Calculated properties

r²SCAN run on Rh (fcc) sigma-7 (321)[-111] symmetric tilt grain boundary with Ti solute, substituting for Rh 2.4 Å from the boundary plane, one solute atom per 0.81 nm² (remark: this method missed its lab check) finished: E_seg vs. substitutional solute in bulk Rh (E_seg < 0: segregation favored) = 0.13 eV